[PBE] TaNbC [P3m1], -3% uniaxial strain along [0001]: strain averaged over the two transverse directions = 0.718 %